DFT results

[r2SCAN] Cs2Tl3OsO6 (C2/m): μ_0M_s = 0.047 T, DOS spin polarization at EF = 100 %
[r2SCAN] Ni2IrSb6 (P-31m): atomic volume = 21.6 Å^3/atom
[r2SCAN+U+rVV10] LiFeBr4 (I-4): shortest Fe–Br bond length = 2.36 Å, shortest Li–Br bond length = 2.52 Å
[r2SCAN+U shifted to the HSE06 gap] RbPb2CeCl8 (P2/m): static index of refraction (electronic only) = 1.72, ion-clamped dielectric constant = 2.96, n at 589 nm = 1.75, Δn (long-wavelength limit) = 0.055, Δn(589 nm) = 0.058, Abbe no. = 38